{"compound": "rhombohedral GeP", "space_group": "R3m, No. 160", "system": "two-dimensional crystal, number of layers: 4", "method": "r²SCAN", "remark": "doubtful", "ionization potential [eV]": 4.91}
{"compound": "trigonal KLi2AcBi2(11-20) slab", "space_group": "P-3m1, No. 164", "system": "7.3 Å thick layer", "method": "r²SCAN", "ionization potential [eV]": 3.54}
{"compound": "KLiMgO2", "space_group": "C2/m", "system": "(100) surface, 9.3 Å film", "method": "HISS", "ionization potential [eV]": 5.84}
{"compound": "orthorhombic HfZr2TiO8(010) slab", "space_group": "Imm2, No. 44", "system": "10.1 Å thick layer", "method": "HSE", "remark": "doubtful: a label or description may not fit the structure that was computed", "ionization potential [eV]": 8.23}